{"compound": "Zn₃InGaSe₆", "space_group": "R3m", "method": "GAM", "remark": "doubtful: the cells may differ in a second way, such as a distortion that only some of them made, so their differences needn't come from the stated change", "formation energy [eV per atom]": -0.43}
{"compound": "InAlN2", "space_group": "I-42d", "system": "-1.5% uniaxial strain along [001], other dimensions held", "method": "vdW-DF-cx", "E_strained − E_unstrained [meV per atom]": 1.873, "σ_uniaxial (tensile > 0) [GPa]": -3.097}
{"compound": "In₄AsP₃", "space_group": "Cm", "method": "r2SCAN meta-GGA", "calculated density [g/cm³]": 4.927, "average distance from each atom to its closest neighbor [Å]": 2.568, "a [Å]": 15.61, "lattice constant b [Å]": 4.206, "c-axis length [Å]": 7.279, "interaxial angle β in the conventional cell [degrees]": 117.8}
{"compound": "Cd₃ZnSe₄", "space_group": "P-43m", "method": "GGA-PBEsol", "remark": "doubtful", "low-frequency dielectric constant": 13.0}